Calculated properties

Crystal	Space group	Functional	Result
BaLaSn$_{2}$ intermetallic	Cmcm, No. 63	DFT-r2SCAN	Ba-site V$_{zz}$ -5.18 ×10²¹ V/m²; barium electric field gradient (EFG) asymmetry parameter 0.07; absolute value of the nuclear quadrupole coupling constant of barium 29.6 MHz; highest nuclear quadrupole resonance frequency of barium 14.8 MHz; La-site V$_{zz}$ 8.10 ×10²¹ V/m²; lanthanum electric field gradient (EFG) asymmetry parameter 0.52
TiRuPtGa intermetallic	I$\bar{4}$m2, No. 119	DFT-r2SCAN	Pt-site V$_{zz}$ 14.1 ×10²¹ V/m²; platinum electric field gradient (EFG) asymmetry parameter 0.00
ordered Ba$_{3}$In$_{0.5}$Ga$_{0.5}$	I4/mmm, No. 139	DFT-r2SCAN	In-site V$_{zz}$ -4.04 ×10²¹ V/m²; indium electric field gradient (EFG) asymmetry parameter 0.00; absolute value of the nuclear quadrupole coupling constant of indium 75.4 MHz; highest nuclear quadrupole resonance frequency of indium 12.6 MHz; Ga-site V$_{zz}$ -2.99 ×10²¹ V/m²; gallium electric field gradient (EFG) asymmetry parameter 0.00
BaAu4As3	P4/mmm	DFT-r2SCAN	Au-site V$_{zz}$ -6.07 ×10²¹ V/m²; gold electric field gradient (EFG) asymmetry parameter 0.58
Ta$_{6}$Nb$_{3}$Au intermetallic	P2$_{1}$/m, No. 11	DFT-r2SCAN	Au-site V$_{zz}$ 6.60 ×10²¹ V/m²; gold electric field gradient (EFG) asymmetry parameter 0.04; absolute value of the nuclear quadrupole coupling constant of gold 87.3 MHz; highest nuclear quadrupole resonance frequency of gold 43.6 MHz
Sr8AuZn2	P-1	DFT-r2SCAN	Au-site V$_{zz}$ 9.33 ×10²¹ V/m²; gold electric field gradient (EFG) asymmetry parameter 0.77; absolute value of the nuclear quadrupole coupling constant of gold 123 MHz; highest nuclear quadrupole resonance frequency of gold 67.4 MHz; Zn-site V$_{zz}$ 1.42 ×10²¹ V/m²; zinc electric field gradient (EFG) asymmetry parameter 0.83
gold rhodium telluride AuRhTe$_{4}$	P2/m, No. 10	r²SCAN+rVV10	Au-site V$_{zz}$ 26.2 ×10²¹ V/m²; gold electric field gradient (EFG) asymmetry parameter 0.30; absolute value of the nuclear quadrupole coupling constant of gold 347 MHz; highest nuclear quadrupole resonance frequency of gold 176 MHz
Ca2IrAg	P4/mmm	DFT-r2SCAN	Ir-site V$_{zz}$ 13.5 ×10²¹ V/m²; iridium electric field gradient (EFG) asymmetry parameter 0.00